r2SCAN+rVV10 predicts that In(101) on Al-ended V2AlC(0001) (211 MAX structure) has a work of separation of 1.70 J/m², a work of adhesion (at most twice the metal's surface energy) of 1.03 J/m², a contact angle of 0 degrees and a spacing of 2.54 Å.
r2SCAN+rVV10 gives P63/mmc Ti2AlN(0001) on R3m BaTiO3(11-20) (remark: this method failed a lab check: work of separation) a work of separation of 2.61 J/m².
r2SCAN+rVV10 gives NbB₂ (101̄1) [P6/mmm] grown on BaCu₂O₂ (101) [I4₁/amd] (remark: this method failed a lab check: work of separation) a work of separation of 1.10 J/m².
r2SCAN+rVV10 gives NbN (101̄0) [P6̄m2] grown on Mg₂PN₃ (100) [Cmc2₁] (remark: this method failed a lab check: work of separation) a work of separation of 0.75 J/m².
r2SCAN+rVV10 predicts that TaON (100) [P2₁/c] grown on SrO (100) [Fm3̄m] has a work of separation of 1.46 J/m², a shortest distance across of 2.01 Å and an interface dipole of 3.72 eV.
r2SCAN+rVV10 predicts that Ca(111) on B-ended W2B(001) (CuAl2 structure) has a work of separation of 2.37 J/m², a work of adhesion (at most twice the metal's surface energy) of 1.12 J/m², a contact angle of 0 degrees and a spacing of 1.81 Å.
r2SCAN+rVV10 predicts that Ir₃Si₄ (100) [Pnma] grown on TlBr (100) [Pm3̄m] (remark: this method failed a lab check: work of separation) has a work of separation of 0.77 J/m².
r2SCAN+rVV10 predicts that C2/m Al2O3(100) on P4/nmm LaSF(001) has a work of separation of 0.34 J/m², a shortest distance across of 2.82 Å and an interface dipole of 0.12 eV.
r2SCAN+rVV10 predicts that GeSe (100) [Pnma] grown on Si₂N₂O (110) [Cmc2₁] has a work of separation of 1.02 J/m², a shortest distance across of 1.91 Å and an interface dipole of -0.69 eV.
r2SCAN+rVV10 predicts that AlTaO₄ (010) [Pbcn] grown on K₂O (110) [Fm3̄m] has a work of separation of 1.63 J/m², a shortest distance across of 1.82 Å and an interface dipole of 4.04 eV.
r2SCAN+rVV10 gives Nd₂O₂Se (0001) [P3̄m1] grown on BiSe₂ (101̄) [C2/m] a work of separation of 0.61 J/m², a shortest distance across of 2.28 Å and an interface dipole of -0.49 eV.
r2SCAN+rVV10 predicts that BiNbO₄ (010) [Pnna] grown on Si₃Ge (112) [P4̄m2] [diamond structure (110)] has a work of separation of 1.61 J/m², a shortest distance across of 1.64 Å and an interface dipole of -2.84 eV.
r2SCAN+rVV10 predicts that Sb (0001) [R3̄m] grown on LaPt₂ (111) [Fd3̄m] has a work of separation of 1.62 J/m², a shortest distance across of 2.63 Å and a contact potential of 1.66 eV.
r2SCAN+rVV10 gives TiB₂ (0001) [P6/mmm] grown on ZnSiAs₂ (110) [I4̄2d] (remark: this method failed a lab check: work of separation) a work of separation of 3.41 J/m².
r2SCAN+rVV10 gives Fm-3m Co2FeAl(110) on F-43m TiNiSn(110) (remark: this method failed a lab check: work of separation) a work of separation of 4.44 J/m².
r2SCAN+rVV10 predicts that Ag (111) on top of Sc-terminated ScB₂ (112̄1) has a work of separation of 1.79 J/m², a work of adhesion (at most twice the metal's surface energy) of 1.79 J/m², a contact angle of 63 degrees and a spacing of 1.97 Å.